{"formula": "GeSbTe3", "sg": "R-3", "xc": "r²SCAN+D4", "holes' least distance to the next band, among the states near their edge [eV]": 0.88, "hole mass in the lightest direction [mₑ]": 0.44, "hole mass in the heaviest direction [mₑ]": 0.51, "holes' distance to the next band at their edge [eV]": 1.10, "complexity factor of the electrons": 1.0}
{"formula": "TiGeTe6", "sg": "C2/m", "xc": "r²SCAN+D4", "holes' least distance to the next band, among the states near their edge [eV]": 0.17, "hole mass in the lightest direction [mₑ]": 0.19, "hole mass in the heaviest direction [mₑ]": 5.32, "holes' distance to the next band at their edge [eV]": 0.37, "mean mass of the heavier carrier [mₑ]": 0.33, "contrast between the electrons' and the holes' directions": 2.5}